Simulation summary

We ran DFT (r2SCAN) on trigonal SnSiNSb in P3m1, #156 (at 6 GPa) and found that its DOS within ~0.2 eV of E_F is 0.171 states/eV per atom and its Fermi velocity averaged over the Fermi surface is 6.042 10⁵ m/s.